DFT results

DFT (r2SCAN) run on a-In-Ga-O (cation ratio In:Ga = 3:1), In atom (with a share of the trapped electrons; neighbours O at 2.16, 2.18, 2.25, 2.44 and 2.52 Å; nearest metal In at 3.24 Å; 2.05 Å from the defect) at an O vacancy (charge 0; the missing O was bonded to 4 In; nearest metals In at 1.8 Å, In at 2.0 Å, In at 2.4 Å, In at 2.6 Å and In at 3.3 Å) (remark: not checked against measurements; a learned potential made the glass; it may ionize in a larger cell; with the core hole its sign may differ) finished: initial-state In 1s core-level binding energy shift relative to the In average in the defect-free film = 0.69 eV, change in the atom's initial-state In 1s binding energy on introducing the defect = 0.23 eV
DFT (r2SCAN) run on a-In-Ga-O (cation ratio In:Ga = 2:1), In atom (neighbours O at 2.06, 2.11, 2.17 and 2.24 Å; H at 1.88 Å; nearest metal Ga at 3.22 Å; 1.88 Å from the defect) at an O vacancy holding two H (charge 0; as two H on metals; the missing O was bonded to 4 In; nearest metals In at 2.2 Å, In at 2.2 Å, In at 2.3 Å, In at 2.4 Å and Ga at 3.7 Å) (remark: not checked against measurements; a learned potential made the glass; with the core hole its sign may differ) finished: initial-state In 1s core-level binding energy shift relative to the In average in the defect-free film = 0.03 eV, change in the atom's initial-state In 1s binding energy on introducing the defect = 0.01 eV
DFT (r2SCAN) run on a-In-Zn-O (cation ratio In:Zn = 1:2), In atom (with a share of the trapped electrons; neighbours O at 2.10, 2.15 and 2.34 Å; nearest metal In at 2.91 Å; 3.73 Å from the defect) at interstitial H (charge -1; as a hydroxyl; nearest metals Zn at 2.4 Å, In at 2.5 Å, Zn at 2.6 Å, In at 2.7 Å and Zn at 2.7 Å) (remark: not checked against measurements; a learned potential made the glass; it may ionize in a larger cell; metals trap two of the electrons, and in HSE06 such forms are almost never as stable as charge +1; without the cell's charged background, about 0.2 eV higher per unit of positive charge; with the core hole its sign may differ) finished: initial-state In 1s core-level binding energy shift relative to the In average in the defect-free film = 0.43 eV, change in the atom's initial-state In 1s binding energy on introducing the defect = 0.08 eV
DFT (r2SCAN) run on amorphous mixed oxide of indium, gallium and zinc in the atomic proportions 2:1:3, In atom (bonded to 5 O; to 6 O without the defect; 2.66 Å from the defect) at an O vacancy (charge +2; the missing O was bonded to 2 In and 1 Zn; nearest metals Zn at 2.4 Å, Zn at 2.6 Å, In at 2.7 Å, In at 3.0 Å and In at 3.1 Å) (remark: not checked against measurements; a learned potential made the glass; without the cell's charged background, about 0.2 eV higher per unit of positive charge; with the core hole its sign may differ) finished: initial-state In 1s core-level binding energy shift relative to the In average in the defect-free film = 0.36 eV, change in the atom's initial-state In 1s binding energy on introducing the defect = 0.19 eV
DFT (r2SCAN) run on amorphous mixed oxide of indium, gallium and zinc in the atomic proportions 3:2:1, In atom (bonded to 5 O and 1 H; to 6 O without the defect; 2.31 Å from the defect) at an O vacancy holding one H (charge +1; as H on metal; the missing O was bonded to 4 In; nearest metals In at 2.0 Å, In at 2.2 Å, In at 2.2 Å, In at 2.3 Å and Ga at 3.3 Å) (remark: not checked against measurements; a learned potential made the glass; without the cell's charged background, about 0.2 eV higher per unit of positive charge; with the core hole its sign may differ) finished: initial-state In 1s core-level binding energy shift relative to the In average in the defect-free film = 0.49 eV, change in the atom's initial-state In 1s binding energy on introducing the defect = 0.39 eV
DFT (r2SCAN) run on amorphous In-Zn oxide (In:Zn = 2:1), In atom (bonded to 5 O; 3.17 Å from the defect) at interstitial H (charge -1; as a hydroxyl; nearest metals In at 2.6 Å, In at 2.8 Å, In at 2.8 Å, In at 2.8 Å and In at 3.2 Å) (remark: not checked against measurements; a learned potential made the glass; it may ionize in a larger cell; metals trap two of the electrons, and in HSE06 such forms are almost never as stable as charge +1; includes a lasting rearrangement of the glass; without the cell's charged background, about 0.2 eV higher per unit of positive charge; with the core hole its sign may differ) finished: initial-state In 1s core-level binding energy shift relative to the In average in the defect-free film = -0.06 eV, change in the atom's initial-state In 1s binding energy on introducing the defect = -0.18 eV
DFT (r2SCAN) run on amorphous mixed oxide of indium, gallium and zinc in the atomic proportions 5:1:6, In atom (with a share of the trapped electrons; neighbours O at 2.11, 2.14, 2.23 and 2.51 Å; nearest metal Zn at 2.83 Å; 1.56 Å from the defect) at an O vacancy with one H 3.3 Å away (charge -1; as H on metal; the missing O was bonded to 2 In and 2 Zn; the metals nearest to the vacant site are In at 1.6 Å, Zn at 1.8 Å, Zn at 2.0 Å, Zn at 2.3 Å and Zn at 3.6 Å) (remark: not checked against measurements; a learned potential made the glass; it may ionize in a larger cell; metals trap two of the electrons, and in HSE06 such forms are almost never as stable as charge +1; without the cell's charged background, about 0.2 eV higher per unit of positive charge; with the core hole its sign may differ) finished: initial-state In 1s core-level binding energy shift relative to the In average in the defect-free film = 0.27 eV, change in the atom's initial-state In 1s binding energy on introducing the defect = 0.11 eV
DFT (r2SCAN) run on amorphous mixed oxide of indium, gallium and zinc in the atomic proportions 2:1:2, In atom (bonded to 5 O and 1 H; to 5 O without the defect; 2.15 Å from the defect) at an O vacancy with one H 3.5 Å away (charge -1; as H on metal; the missing O was bonded to 1 In, 1 Ga and 1 Zn; the metals nearest to the vacant site are Zn at 1.7 Å, In at 1.9 Å, In at 2.4 Å, Zn at 3.3 Å and In at 3.4 Å) (remark: not checked against measurements; a learned potential made the glass; it may ionize in a larger cell; metals trap two of the electrons, and in HSE06 such forms are almost never as stable as charge +1; without the cell's charged background, about 0.2 eV higher per unit of positive charge; with the core hole its sign may differ) finished: initial-state In 1s core-level binding energy shift relative to the In average in the defect-free film = 0.10 eV, change in the atom's initial-state In 1s binding energy on introducing the defect = 0.31 eV